DFT results

When Ni at the Σ9 (221)[1-10] symmetric tilt grain boundary in fcc Ag (substituting on the most compressed Ag site, one solute atom per 0.76 nm²) is calculated with r2SCAN meta-GGA (remark: this method missed its lab check), the solute binding energy relative to a substitutional site in bulk Ag, negative if bound is -0.01 eV.